First-principles data

1. SrAl2PbO6 in P4/mmm: revTPSS density of states within about 0.2 eV of the Fermi level 0.564 states/eV per atom